Simulation summary

## orthorhombic Fe₂Co₃Pt (#65), (100) in-plane biaxial strain of +1.6%
DFT-PBEsol results
longest distance from Pt to its first shell of neighbours: 2.863 Å
strain normal to the (100) plane: -1.087 %

## monoclinic AlB₄N₃As₂ (#8)
DFT-PBEsol results
volume: 10.1 Å³ per atom

## Ba2HfPbO6 (P4/mmm)
DFT-PBEsol results
mean electron effective mass: 0.19 electron masses

## theta-CuGa2 (P4/mmm), +3% biaxial strain in the (001) plane
DFT (LDA) results
strain normal to the (001) plane: -1.982 %